{"formula": "CuAl", "sg": "C2/m", "case": "Al on Cu's site, the 4i Cu site whose nearest neighbor is Al at 2.38 Å, cell with β = 125°", "xc": "RPBE + defect scattering theory", "remark": "not checked against measurements", "direction-averaged residual resistivity per atomic percent in the dilute limit [μΩ cm per at.%]": 2.65}
{"formula": "a-Si3N4 with 4.3 NH2/nm² and 4.3 NH/nm²", "case": "reaction N-H* + Hf(NMe2)4 → N-Hf(NMe2)3* + HNMe2 (Hf(NMe2)4 = tetrakis(dimethylamido)hafnium) at a full inhibitor layer of dichlorodimethylsilane (bound by SiMe2Cl2 + H* → SiC2H6Cl* + HCl; 2.6 per nm²), surface cell area 1.16 nm², p = 10 Pa", "xc": "transition-state theory on rev-vdW-DF2//r2SCAN+rVV10", "remark": "not checked against measurements; its edge-sharing tetrahedra may be unusually reactive; one patch of a glass that a learned potential made; the slab has a lower form; with estimated vibrations", "lg(r_net / s⁻¹) per site, competing pathways excluded, T = 150 °C": -22.3, "lg(r_net / s⁻¹) per site, competing pathways excluded, T = 250 °C": -19.2, "lg(r_net / s⁻¹) per site, competing pathways excluded, T = 350 °C": -17.1}
{"formula": "bare TiN(100) surface versus an amorphous SiO2 surface with 4.1 OH per nm²", "case": "initial uptake of tricarbonyl(1,3-cyclohexadiene)ruthenium after the inhibitor butanethiol (100 Pa; a layer with a one-molecule gap in each cell wherever it stays), at 10 Pa precursor", "xc": "transition-state theory on r2SCAN+rVV10 (no better than guessing on published processes)", "remark": "this method missed its lab check on sticking probabilities; first steps on ideal surfaces, not a film's selectivity; one patch of a glass that a learned potential made; the limits are for a further step that takes 1 s or no time; the slab has a lower form; this approach missed its lab check on selectivity; uptake on SiO2 may be too low; uptake on TiN(100) is rough", "lower-bound log₁₀ uptake-rate ratio, TiN(100)/SiO2, at 150 °C": -24.9, "lower-bound log₁₀ uptake-rate ratio, TiN(100)/SiO2, at 250 °C": -20.4, "lower-bound log₁₀ uptake-rate ratio, TiN(100)/SiO2, at 350 °C": -17.3, "upper limit of log10 of the uptake rate on TiN(100) over that on SiO2 at 150 °C": -17.1, "upper limit of log10 of the uptake rate on TiN(100) over that on SiO2 at 250 °C": -11.7, "upper limit of log10 of the uptake rate on TiN(100) over that on SiO2 at 350 °C": -10.2}
{"formula": "low-density a-InGaZnO4 model with ρ = 5.53 g·cm⁻³", "case": "Zn atom (bonded to 4 O at 1.91 to 2.02 Å), quenched structure 8, no defects", "xc": "r2SCAN with semicore states", "remark": "such values missed their lab check; a learned potential made the glass", "⁶⁷Zn C_Q [MHz]": 21.9}